harmonic transition-state theory on r2SCAN+rVV10//rev-vdW-DF2 gives the reaction Ir(C2H4)2(Cp)* → Ir(cyclo[CCHCHCHCH])(C2H4)2* + H* on Ir(111) precovered with 1.2 (Cp) per nm² (1.61 nm² cell) (remark: the same calculation in rev-vdW-DF2 missed its lab check on clean surfaces' barriers; may be too fast, as any rise to the separated fragments isn't counted) a log10 of the forward rate constant in s⁻¹ at 200 °C of 12.1, a log10 of the forward rate constant in s⁻¹ at 300 °C of 12.1 and a log10 of the forward rate constant in s⁻¹ at 400 °C of 12.2. harmonic transition-state theory on optB88-vdW//rev-vdW-DF2 gives SiF3N(CH3)2* → SiF2N(CH3)2* + F* on Co/Si-terminated CoSi2(110) (remark: the same calculation in rev-vdW-DF2 missed its lab check on barriers; the saddle is mainly another motion than the bond's breaking) a log10 of the forward rate constant in s⁻¹ at 200 °C of 5.4, a log10 of the forward rate constant in s⁻¹ at 300 °C of 6.5, a log10 of the forward rate constant in s⁻¹ at 400 °C of 7.3, a log₁₀(k_−1/s⁻¹), reverse step, per site with θ = 1 for each reacting adsorbate, T = 300 °C of 2.5 and a log10 of the reaction probability per incident gas molecule at 300 °C of -5.9. harmonic transition-state theory on optB88-vdW//rev-vdW-DF2 gives the reaction Ru(CH2CHCHCH2)(PhEt)* → Ru(CH2CHCHCH)(PhEt)* + H* on Ru(10-15) precovered with 1.2 PhEt per nm² (1.69 nm² cell, PhEt: ethylbenzene) (remark: the same calculation in rev-vdW-DF2 missed its lab check on clean surfaces' barriers; an adsorbate's ring lies on the surface, and has nearly left its metal; may be too fast, as any rise to the separated fragments isn't counted) a log10 of the forward rate constant in s⁻¹ at 200 °C of 8.2, a log10 of the forward rate constant in s⁻¹ at 300 °C of 9.0 and a log10 of the forward rate constant in s⁻¹ at 400 °C of 9.6. harmonic transition-state theory on optB88-vdW//rev-vdW-DF2 gives the reaction MoCp2Cl2* + Zn* → MoCp2Cl* + ZnCl* on Mo(110) precovered with 14.3 Zn per nm² (cell cross-section 1.75 nm^2) (remark: the same calculation in rev-vdW-DF2 missed its lab check on clean surfaces' barriers; the path may rise further; only an estimate, as no saddle converged; may be too fast, as any rise to the separated fragments isn't counted) a log10 k_fwd (s⁻¹ per site, unit coverages) at 200 °C of 10.2, a log10 k_fwd (s⁻¹ per site, unit coverages) at 300 °C of 10.6 and a log10 k_fwd (s⁻¹ per site, unit coverages) at 400 °C of 10.8. harmonic transition-state theory on RPBE//rev-vdW-DF2 gives CH3CH(CH3)OH(ads) → CH3C(CH3)OH(ads) + H(ads) on Rh(111) at a CH2CHCH2 precoverage of 3.0 nm⁻² (cell cross-section 1.01 nm^2) (remark: may be too fast, as any rise to the separated fragments isn't counted; the reactant is unbound in this method, so this means little) a log10 of the forward rate constant in s⁻¹ at 200 °C of -5.6, a log10 of the forward rate constant in s⁻¹ at 300 °C of -2.6 and a log10 of the forward rate constant in s⁻¹ at 400 °C of -0.5. harmonic transition-state theory on r2SCAN+rVV10//rev-vdW-DF2 gives the reaction Cu(P(CH3)3)(Cp)* → Cu(cyclo[CCHCHCHCH])(P(CH3)3)* + H* on Al/Cu-terminated η2-CuAl(001) (axes b < c < a) (remark: the same calculation in rev-vdW-DF2 missed its lab check on barriers) a log10 of the forward rate constant in s⁻¹ at 200 °C of 2.7, a log10 of the forward rate constant in s⁻¹ at 300 °C of 4.5, a log10 of the forward rate constant in s⁻¹ at 400 °C of 5.9, a log₁₀(k_−1/s⁻¹), reverse step, per site with θ = 1 for each reacting adsorbate, T = 300 °C of 0.0 and a log10 of the reaction probability per incident gas molecule at 300 °C of 0.0. harmonic transition-state theory on rev-vdW-DF2 gives the reaction Ru(acac)2(CO)2* → Ru(acac)2(CO)* + CO* on Al-terminated RuAl(100) precovered with 22.3 Ru per nm² (1.61 nm² cell, acac: acetylacetonate) (remark: this method missed its lab check on clean surfaces' barriers; the program warned about an electronic state; the search may have missed a lower arrangement of the layer; may be too fast, as any rise to the separated fragments isn't counted) a log10 of the forward rate constant in s⁻¹ at 200 °C of 1.3, a log10 of the forward rate constant in s⁻¹ at 300 °C of 3.5, a log10 of the forward rate constant in s⁻¹ at 400 °C of 5.1 and a log10 of the reaction probability per incident gas molecule at 300 °C of 0.0. harmonic transition-state theory on optB88-vdW//rev-vdW-DF2 predicts that the reaction MeCpH* → (MeCp)* + H* on Hf/N-terminated HfN(100) (MeCpH: 1-methylcyclopentadiene) (remark: the same calculation in rev-vdW-DF2 missed its lab check on barriers) has a log10 of the forward rate constant in s⁻¹ at 200 °C of 7.8, a log10 of the forward rate constant in s⁻¹ at 300 °C of 8.8, a log10 of the forward rate constant in s⁻¹ at 400 °C of 9.6, a log₁₀(k_−1/s⁻¹), reverse step, per site with θ = 1 for each reacting adsorbate, T = 300 °C of 0.9 and a log10 of the reaction probability per incident gas molecule at 300 °C of 0.0. harmonic transition-state theory on r2SCAN+rVV10//rev-vdW-DF2 predicts that the reaction SiI2CH3* → CH3* + SiI2* on Sc/Si-terminated ScSi(010) (axes c < a < b) (remark: the same calculation in rev-vdW-DF2 missed its lab check on barriers; only an estimate, as no saddle converged; a reactant or product has no intact minimum; further bonds break past the saddle) has a log10 of the forward rate constant in s⁻¹ at 200 °C of 8.5, a log10 of the forward rate constant in s⁻¹ at 300 °C of 9.3 and a log10 of the forward rate constant in s⁻¹ at 400 °C of 9.8. harmonic transition-state theory on RPBE//rev-vdW-DF2 predicts that Cl loss from adsorbed Si2Cl6 to give SiCl2SiCl3* and Cl* on the Ni/Si termination of NiSi(111) after preadsorption of 2.6 PF3/nm² (cell cross-section 1.16 nm^2) (remark: the saddle is mainly another motion than the bond's breaking; may be too fast, as any rise to the separated fragments isn't counted; the reactant is unbound in this method, so this means little) has a log10 of the forward rate constant in s⁻¹ at 200 °C of -3.6, a log10 of the forward rate constant in s⁻¹ at 300 °C of -0.9 and a log10 of the forward rate constant in s⁻¹ at 400 °C of 1.0. harmonic transition-state theory on RPBE//rev-vdW-DF2 predicts that the reaction Ni(CH2CHCH2)(Cp)* → Ni(CH2CHCH2)* + (Cp)* on Al/Ni-terminated NiAl(110) precovered with 12.8 Al per nm² (cell cross-section 0.94 nm^2) (remark: the surface itself rearranges; the barrier may be far too high, as the path may not begin at the reactant's lowest pose; the saddle has no imaginary mode on a rigid slab; DFT didn't follow the whole path) has a log10 of the forward rate constant in s⁻¹ at 200 °C of 2.2, a log10 of the forward rate constant in s⁻¹ at 300 °C of 3.9, a log10 of the forward rate constant in s⁻¹ at 400 °C of 5.1 and a log₁₀(k_−1/s⁻¹), reverse step, per site with θ = 1 for each reacting adsorbate, T = 300 °C of -11.6. harmonic transition-state theory on optB88-vdW//rev-vdW-DF2 predicts that the reaction AlCl* + H* → Al* + HCl* on Al-terminated D023-ZrAl3(110) (remark: the same calculation in rev-vdW-DF2 missed its lab check on barriers; only an estimate, as no saddle converged) has a log10 k_fwd (s⁻¹ per site, unit coverages) at 200 °C of -6.1, a log10 k_fwd (s⁻¹ per site, unit coverages) at 300 °C of -2.6, a log10 k_fwd (s⁻¹ per site, unit coverages) at 400 °C of -0.2 and a log₁₀(k_−1/s⁻¹), reverse step, per site with θ = 1 for each reacting adsorbate, T = 300 °C of 9.8. harmonic transition-state theory on r2SCAN+rVV10//rev-vdW-DF2 predicts that the reaction CH2CHCH* → CHCHCH* + H* on Si/Ti-terminated C54-TiSi2(131) (axes a < b < c) (remark: the same calculation in rev-vdW-DF2 missed its lab check on barriers) has a log10 of the forward rate constant in s⁻¹ at 200 °C of 6.4, a log10 of the forward rate constant in s⁻¹ at 300 °C of 7.5, a log10 of the forward rate constant in s⁻¹ at 400 °C of 8.2 and a log₁₀(k_−1/s⁻¹), reverse step, per site with θ = 1 for each reacting adsorbate, T = 300 °C of 8.2. harmonic transition-state theory on rev-vdW-DF2 predicts that the reaction H2* → 2 H* on Ru/Si-terminated CsCl-type RuSi(110) precovered with 14.4 H per nm² (cell cross-section 0.97 nm^2) (remark: this method missed its lab check on clean surfaces' barriers; getting through the layer probably has a higher barrier) has a log10 of the forward rate constant in s⁻¹ at 200 °C of 9.8, a log10 of the forward rate constant in s⁻¹ at 300 °C of 9.8, a log10 of the forward rate constant in s⁻¹ at 400 °C of 9.8, a log₁₀(k_−1/s⁻¹), reverse step, per site with θ = 1 for each reacting adsorbate, T = 300 °C of 12.5 and a log10(reaction probability per collision from the gas) at 300 °C, site blocking by the layer ignored of -1.8.